Simulation summary

bare (110)-oriented molybdenum surface, ordered monolayer of the phosphonic acid C8H19O3P (R-PO(OH)2 → RPO3H* + ½ H2, R = octyl), surface density 4.77 molecules per nm², 1 in each cell by BEEF-vdW on rev-vdW-DF2 geometries (remark: not checked against measurements) → energy change per molecule on reaction of the gas with the uncoated surface (negative if energy is released) -2.76 eV, bare-substrate work function 4.79 eV
bare α-Al2O3(0001), ordered monolayer of the phosphonic acid C6H7O3P (R-PO(OH)2 → RPO3H* + H*, R = phenyl, H* on a surface anion), 3.41 molecules per nm², 2 per cell by optB88-vdW on rev-vdW-DF2 geometries (remark: not checked against measurements; protons moved, so the layer isn't quite the equation's product; includes a rearrangement of the surface) → energy change per molecule on reaction of the gas with the uncoated surface (negative if energy is released) -4.23 eV
bare (110)-oriented tungsten surface, ordered monolayer of the thiol C11H24S (R-SH → RS* + ½ H2, R = undecyl), surface density 4.72 molecules per nm², 1 in each cell by rev-vdW-DF2 (remark: not checked against measurements) → energy change per molecule on reaction of the gas with the uncoated surface (negative if energy is released) -3.21 eV, reaction energy per unit area relative to the uncoated surface and gas-phase molecules (negative = favorable) -15.2 eV/nm², bare-substrate work function 5.07 eV
α-quartz SiO2(0001) slab with a geminal hydroxyl coverage of 9.7 OH/nm², ordered monolayer of the aminosilane C16H34F3NSi (O-H* + R-SiMe2(NMe2) → O-SiMe2R* + HNMe2, R = 12,12,12-trifluorododecyl), surface density 3.25 molecules per nm², 2 in each cell by r2SCAN+rVV10 on rev-vdW-DF2 geometries (remark: not checked against measurements) → energy change per molecule on reaction of the gas with the uncoated surface (negative if energy is released) -1.10 eV
bare (0001)-oriented cobalt surface, ordered monolayer of the amine C6H7N (R-NH2 → RNH2*, R = phenyl), surface density 3.81 molecules per nm², 2 in each cell by rev-vdW-DF2 (remark: not checked against measurements) → energy change per molecule on reaction of the gas with the uncoated surface (negative if energy is released) -1.06 eV, reaction energy per unit area relative to the uncoated surface and gas-phase molecules (negative = favorable) -4.0 eV/nm², bare-substrate work function 5.23 eV
pristine (001) facet of monoclinic-phase HfO2, ordered monolayer of the phosphonic acid C4H11O3P (R-PO(OH)2 → RPO3H* + H*, R = butyl, H* on a surface anion), surface density 2.53 molecules per nm², 2 in each cell by BEEF-vdW on rev-vdW-DF2 geometries (remark: not checked against measurements; protons moved, so the layer isn't quite the equation's product; includes a rearrangement of the surface) → energy change per molecule on reaction of the gas with the uncoated surface (negative if energy is released) -3.06 eV
pristine (101) face of TiO2 in the anatase structure, ordered monolayer of the sulfonic acid C6H6O3S (R-SO3H → RSO3* + H*, R = phenyl, H* on a surface anion), surface density 5.17 molecules per nm², 2 in each cell by optB88-vdW on rev-vdW-DF2 geometries (remark: not checked against measurements) → energy change per molecule on reaction of the gas with the uncoated surface (negative if energy is released) -1.72 eV
bare (100)-oriented copper surface, ordered monolayer of the phosphonic acid C12H11O3P (R-PO(OH)2 → RPO3H* + ½ H2, R = biphenyl-4-yl), surface density 3.94 molecules per nm², 2 in each cell by rev-vdW-DF2 (remark: not checked against measurements) → energy change per molecule on reaction of the gas with the uncoated surface (negative if energy is released) -2.42 eV, reaction energy per unit area relative to the uncoated surface and gas-phase molecules (negative = favorable) -9.5 eV/nm², bare-substrate work function 4.82 eV
bare wurtzite ZnO(10-10), ordered monolayer of the phosphonic acid C7H9O3P (R-PO(OH)2 → RPO3H* + H*, R = benzyl, H* on a surface anion), surface density 2.39 molecules per nm², 2 in each cell by rev-vdW-DF2 (remark: not checked against measurements; protons moved, so the layer isn't quite the equation's product) → energy change per molecule on reaction of the gas with the uncoated surface (negative if energy is released) -3.87 eV, reaction energy per unit area relative to the uncoated surface and gas-phase molecules (negative = favorable) -9.2 eV/nm²
bare (111)-oriented gold surface, ordered monolayer of the phosphonic acid C12H27O3P (R-PO(OH)2 → RPO3H* + ½ H2, R = dodecyl), surface density 4.58 molecules per nm², 1 in each cell by rev-vdW-DF2 (remark: not checked against measurements; without the herringbone reconstruction) → energy change per molecule on reaction of the gas with the uncoated surface (negative if energy is released) -1.38 eV, reaction energy per unit area relative to the uncoated surface and gas-phase molecules (negative = favorable) -6.3 eV/nm², bare-substrate work function 5.44 eV
bare (110)-oriented tantalum surface, ordered monolayer of the phosphonic acid C12H27O3P (R-PO(OH)2 → RPO3* + H2, R = dodecyl), surface density 3.72 molecules per nm², 2 in each cell by r2SCAN+rVV10 on rev-vdW-DF2 geometries (remark: not checked against measurements) → energy change per molecule on reaction of the gas with the uncoated surface (negative if energy is released) -5.33 eV, bare-substrate work function 5.01 eV
clean TiN(100) surface, ordered monolayer of the phosphonic acid C8H19O3P (R-PO(OH)2 → RPO3* + H2, R = octyl), surface density 3.2 molecules per nm², 2 in each cell by rev-vdW-DF2 (remark: not checked against measurements) → energy change per molecule on reaction of the gas with the uncoated surface (negative if energy is released) -3.58 eV, reaction energy per unit area relative to the uncoated surface and gas-phase molecules (negative = favorable) -11.5 eV/nm², bare-substrate work function 3.19 eV
H-terminated Si(111) (one H per surface Si atom), ordered monolayer of the alkyne C8H6 (Si-H* + R-C≡CH → Si-CH=CHR*, R = phenyl), surface density 5.21 molecules per nm², 2 in each cell by r2SCAN+rVV10 on rev-vdW-DF2 geometries (remark: not checked against measurements) → energy change per molecule on reaction of the gas with the uncoated surface (negative if energy is released) -2.42 eV
β-Si3N4(0001) terminated with 6.0 OH nm⁻² and 6.0 NH nm⁻², ordered monolayer of the aminosilane C12H29NSi (O-H* + R-SiMe2(NMe2) → O-SiMe2R* + HNMe2, R = octyl), surface density 2 molecules per nm², 1 in each cell by optB88-vdW on rev-vdW-DF2 geometries (remark: not checked against measurements) → energy change per molecule on reaction of the gas with the uncoated surface (negative if energy is released) -1.67 eV
bare Ru(0001), ordered monolayer of the phosphonic acid C12H11O3P (R-PO(OH)2 → RPO3H* + ½ H2, R = biphenyl-4-yl), 4.54 molecules per nm², 2 per cell by rev-vdW-DF2 (remark: not checked against measurements) → energy change per molecule on reaction of the gas with the uncoated surface (negative if energy is released) -2.64 eV, reaction energy per unit area relative to the uncoated surface and gas-phase molecules (negative = favorable) -12.0 eV/nm², bare-substrate work function 5.38 eV
pristine (-111) facet of monoclinic-phase ZrO2, ordered monolayer of the alcohol C12H26O (R-OH → RO* + H*, R = dodecyl, H* on a surface anion), surface density 4.51 molecules per nm², 2 in each cell by optB88-vdW on rev-vdW-DF2 geometries (remark: not checked against measurements; protons moved, so the layer isn't quite the equation's product) → energy change per molecule on reaction of the gas with the uncoated surface (negative if energy is released) -2.67 eV